* GaAlP2 [P-4m2], +2% biaxial strain in the (001) plane: GGA-PBEsol mean electron mass 0.29 electron masses